First-principles data

Task: estimate the HSE06 result for monoclinic RuNiLiNa₃O₆ (C2).
Answer: calculated bandgap 2.37 eV

Q: What does r2SCAN give for monoclinic CsS₂AtO₈ (C2/m)?
A: The calculated bandgap is 3.03 eV.